Calculated properties

a free-standing (110) film of 8 cation layers cut from polar orthorhombic (Pca21) Hf0.5Zr0.5O2, polar axis c, Hf and Zr in alternate planes, with 3 × (O replaced by 2 F) on each face per 37 Å² cell; r²SCAN+rVV10 (remark: not checked against measurements; it may have no barrier to the lower form; only metastable); average bond length of surface F bonded to 1 cation: 1.88 Å; mean Bader charge on surface fluorine atoms coordinated to 1 cation: -0.65 e; ⟨d_M–F⟩ for surface μ_2-F: 2.14 Å; average Bader charge on surface F atoms bonded to 2 cations: -0.75 e; ⟨d_M–F⟩ for surface μ_3-F: 2.26 Å; average Bader charge on surface F atoms bonded to 3 cations: -0.77 e
a free-standing (011) film of 8 cation layers cut from polar orthorhombic (Pca21) HfO2, polar axis c, with 1 × (O replaced by 2 F) on each face per 37 Å² cell; r²SCAN+rVV10 (remark: not checked against measurements; it may have no barrier to the lower form; only metastable); mean bond length of F bound to 1 cation (at the polarization's negative face): 1.90 Å; mean Bader charge of F bound to 1 cation (at the polarization's negative face): -0.69 e; mean d(M–F_2c) at the P⁻ surface: 2.16 Å; mean Bader charge q_B of fluorine with 2 cation neighbours at the negatively polarised face: -0.77 e; mean d(M–O_3c) at the P⁻ surface: 2.10 Å; mean Bader charge q_B of oxygen with 3 cation neighbours at the negatively polarised face: -1.30 e
a free-standing (101) film of 8 cation layers cut from polar orthorhombic (Pca21) ZrO2, polar axis c, with 3 × (O replaced by 2 F) on each face per 37 Å² cell; r²SCAN+rVV10 (remark: not checked against measurements; it may have no barrier to the lower form; only metastable); mean bond length of F bound to 1 cation (at the polarization's positive face): 1.88 Å; mean Bader charge of F bound to 1 cation (at the polarization's positive face): -0.65 e; mean M–(μ_2-F) bond distance on the face with positive bound charge: 2.18 Å; mean Bader charge of 2-coordinate fluorine at the positively polarised face: -0.78 e; mean M–(μ_3-F) bond distance on the face with positive bound charge: 2.23 Å; mean Bader charge of 3-coordinate fluorine at the positively polarised face: -0.78 e